Computed values

Compound & Symmetry & System & Functional & Remark & Result \\
\hline
Si in place of one Al atom 2.7 Å below the Al-terminated γ-TiAl(110) surface & - & indices of the four-atom cell & rev-vdW-DF2 & - & height of Si relative to the top atomic plane of the clean surface -2.74 Å; off-site relaxation distance of silicon 0.01 Å; distance from the silicon atom to its nearest aluminum neighbor 2.71 Å; distance from the silicon atom to its nearest titanium neighbor 2.79 Å; QTAIM charge of Si -1.61 e; largest shift in a host atom's position 0.07 Å \\
gas-phase ligand exchange MoCp(CO)2(NO) + AlH3 → MoH(CO)2(NO) + AlH2Cp & - & - & ωB97X-D3(BJ) & - & distance between the newly bonded Mo and H atoms in the first product 1.79 Å; Mayer bond order of the first product's new molybdenum–hydrogen bond 0.90; Hirshfeld atomic charge of molybdenum in product 1 0.47 e; r(Al–C) for the bond formed in the second product 2.23 Å; Mayer bond order of the new Al-C bond in the second product 1.88; Hirshfeld charge on Al in the second product 0.40 e \\
NH2/NH-terminated β-Si3N4(0001) (6.0 NH2 nm⁻², 6.0 NH nm⁻²) & - & reaction N-Hf(NH2)(NMe2)2* + NH3 → N-Hf(NH2)2(NMe2)* + HNMe2 (co-reactant's ligand exchange; following N-H* + Hf(NMe2)4 → N-Hf(NMe2)3* + HNMe2 and then N-Hf(NMe2)3* + NH3 → N-Hf(NH2)(NMe2)2* + HNMe2; the grafted Hf is bonded to one NH and one NH2 of the surface), 1.50 nm² simulation cell & r2SCAN+rVV10 & - & transition-state interatomic distance of the H–N bond made in the reaction 1.29 Å; transition-state interatomic distance of the Hf–N bond made in the reaction 2.30 Å; TS bond length of the N–H bond that is cleaved 1.32 Å; TS bond length of the Hf–N bond that is cleaved 2.24 Å; lower limit of the transition-state imaginary frequency 1189 cm⁻¹ \\
Sb_6 on clean TiN(100) & - & unreacted with the surface & DFT (PBEsol) & the same calculation in r2SCAN+rVV10 missed its lab check & energy of the heaped or upright form less the flat-lying form -0.07 eV \\
gas-phase dissociative electron attachment e⁻ + Zn(dmae)2 → Zn(dmae) + dmae⁻ & - & dmae: 2-dimethylaminoethoxo & r2SCAN-D4//ωB97X-D3(BJ) & not checked against measurements & thermochemical threshold E_th(0 K) 2.35 eV \\
InGaZnO4 & P2/m & S on O's site, with its cations ordered, on the O site with 1 Ga + 3 In neighbours at a mean 2.15 Å, net spin 1 μB at charge +1 and 0 μB at charge 0, in a metastable form at charge +1 & r2SCAN meta-GGA & one charge is never the lowest (negative U); one charge would lose its carrier to a band; this method missed its lab check & (+/0) donor level above the valence band -0.12 eV; (+/0) donor level below the conduction band 1.91 eV \\
one Ti atom on an ideal, vacancy-free InSe ML membrane (freestanding) & - & - & rev-vdW-DF2 on r2SCAN+rVV10 geometries & not checked against measurements; a trap on the path costs more to leave; the highest hop lies on one face, not in the crossing; assumes that the spin changes freely & penetration barrier through the sheet from the landing site 0.02 eV \\
bare Ru(0001) surface & - & reaction [C6H17N2Si]* + Ta(NMe2)5 → NMe2* + [C6H17N2Si]Ta(NMe2)4* (Ta(NMe2)5 = pentakis(dimethylamido)tantalum) at a full inhibitor layer of bis(dimethylamino)dimethylsilane (bound by SiMe2(NMe2)2 → SiC6H17N2* + ½ H2; 1.9 per nm²), less one molecule per cell,, 1.57 nm² periodic slab, gas held at 10 Pa & transition-state theory on optB88-vdW//r2SCAN+rVV10 & not checked against measurements; a structure isn't fully relaxed; from a constrained structure, not a true saddle; with estimated vibrations & log10[k(250 °C)/s⁻¹] for the adsorbed precursor state reacting -20.2 \\
amorphous MoO3 surface bearing 4.1 OH groups per square nanometer, a model of the native oxide on Mo metal & - & reaction OH* + Hacac → acac* + H2O (Hacac = acetylacetone (enol)), 1.46 nm² periodic slab model & r2SCAN+rVV10 & this method missed its lab check on barriers; a structure isn't fully relaxed; one patch of a glass that a learned potential made & barrier height measured from the adsorbed state 0.58 eV \\
amorphous In-Ga-Zn oxide (In:Ga:Zn = 1:3:2) & - & Zn atom (bonded to 4 O; 3.66 Å from the defect) at an O vacancy holding one H (charge +1; as H on metal; the missing O was bonded to 1 In, 1 Ga and 1 Zn; nearest metals Zn at 1.8 Å, In at 2.2 Å, Ga at 2.7 Å, Zn at 3.3 Å and Zn at 3.7 Å) & HSE06 on r2SCAN geometries & such values missed their lab check; a learned potential made the glass & ⁶⁷Zn quadrupole coupling constant (C_Q) 19.0 MHz \\
4H-SiC & P63mc & S on C's site next to interstitial H, 4H polytype, charge +1, Cs symmetry & HSE06 at r2SCAN's lattice & - & length of the shortest H–Si bond at the defect center 1.504 Å \\
one Ta atom on free-standing pristine monolayer 1H-MoSe2 & - & - & rev-vdW-DF2 on r2SCAN+rVV10 geometries & not checked against measurements; the top is a crossing of two electronic states; the highest hop lies on one face, not in the crossing; a lower state that displaces an atom of the sheet isn't counted & through-sheet diffusion barrier from the deepest site 1.93 eV \\
bare Mo(110) & - & surface Mo atom (bonded to 10 Mo, and to 2 C of the adsorbate; level with the adsorbate-free surface's top heavy atom; one of 2 alike) beside intact adsorbed pyrrole, coverage 0.89 per nm² & r2SCAN ΔSCF on r2SCAN+rVV10 geometries & its lab check passed, but had no case like this & Mo 3d5/2 BE (vs. E_F, one-point calibration to experiment) 227.55 eV; ΔBE(Mo 3d5/2) vs. the substrate peak -0.35 eV; initial-state contribution to the Mo 3d5/2 core-level shift relative to the substrate peak -0.30 eV; final-state term of ΔE_B(Mo 3d5/2) relative to the substrate peak -0.05 eV \\
SiH(NMe2)3 adsorbed on bare bixbyite Y2O3(111) & - & coverage 0.52 per nm², reacted: split into SiC6H18N3 (on O and Y) and H (on Y), 1 Si-H bond opened & r2SCAN+rVV10 & not checked against measurements; other products may be lower & reactive adsorption energy relative to the gas-phase molecule (negative = exothermic) -2.56 eV \\
borosilicate glass with an atomic ratio B:Si = 4:15 (modeled as Si30B8O72) & - & reaction B-O + NH3 → B-NH2 + H-O of one molecule with one B-O bond, mean value for 3 representative bonds & r2SCAN+rVV10 & barely checked against measurements; the glass is a bond-switching model; probably about 0.2 eV too low, to judge by coupled cluster on molecules; at some sites it includes the molecule's move from another atom, where it may react more easily & ΔE‡ relative to the molecule's lowest minimum beside the bond 1.69 eV \\
gaseous InOBr⁺ & - & doublet, rearranged, cation of: bromooxoindium & ωB97X-D3(BJ) & - & harm. freq. (mode 2/4, ascending) 43 cm⁻¹; harm. freq. (mode 3/4, ascending) 101 cm⁻¹; harm. freq. (mode 4/4, ascending) 866 cm⁻¹ \\